DFT results

With r²SCAN, we obtain for Al substituting for Fe in Fe2CoPt3Ni2 (Pmmm) (1 in 8) a substitution energy of -1.34 eV. Calculations on zinc incorporated on the copper sublattice in strontium gold copper silicide (SrAuCuSi2) (I-4m2, #119) (1 in 5) with DFT-LDA (remark: doubtful: it includes the strain energy of another functional's geometry) yield a substitution energy of -0.07 eV. With BLYP, we obtain for rhodium incorporated on the aluminum sublattice in tetragonal Pt3Al (P4/mbm, #127) (1 in 8) (remark: doubtful: it includes the strain energy of another functional's geometry) a substitution energy of 4.56 eV. With DFT-LDA, we obtain for tellurium incorporated on the phosphorus sublattice in In3NP2 (I-4m2, #119) (1 in 10) (remark: doubtful: it includes the strain energy of another functional's geometry) a substitution energy of 0.49 eV. Calculations on P substituting for S (site 3 of 5) in Mg3Cd3S5Te (Cm) (1 in 15) with PET-OMat-S (machine-learned potential) yield a substitution energy of 1.66 eV. Calculations on Rh substituting for Co in B2 CoAl (Pm-3m) (1 in 16) with HSE (remark: doubtful: it includes the strain energy of another functional's geometry) yield a substitution energy of -1.59 eV. With DFT-LDA, we obtain for chromium incorporated on the manganese sublattice in silver manganese telluride (Ag4Mn3Te8) (R-3m, #166) (1 in 6) (remark: doubtful: it includes the strain energy of another functional's geometry) a substitution energy of 1.25 eV. With DFT-LDA, we obtain for nitrogen incorporated on the phosphorus sublattice (next to 3 Al and 1 In) in InAl3PAs3 (P3m1, #156) (1 in 6) (remark: doubtful: it includes the strain energy of another functional's geometry) a substitution energy of 0.38 eV. Calculations on cobalt incorporated on the tungsten sublattice (site 1 of 2) in γ-tungstia (1 in 8) with GGA-PBEsol yield a substitution energy of 8.97 eV. With TM, we obtain for As substituting for S (site 4 of 4) in Pb6SnS7 (Immm) (1 in 14) (remark: doubtful: it includes the strain energy of another functional's geometry) a substitution energy of 1.36 eV. Calculations on Ag substituting for Mg in MgHfAl2 (P4/mmm) (1 in 8) with HSE (remark: doubtful) yield a substitution energy of -0.23 eV. Calculations on gallium incorporated on the germanium sublattice (site 1 of 2) in iron aluminum germanide (Fe2AlGe) (Pm-3m, #221) (1 in 8) with GGA-PBEsol yield a substitution energy of 0.04 eV.